monoclinic Co3Ir6Sc2Zr (space group C2/m) by r²SCAN (remark: doubtful: the cells may be in different spin or electronic states, so their differences needn't come from the stated change) -> energy of mixing from ZrIr2Co and ScIr2Co in the P4/mmm structure -10.83 meV/atom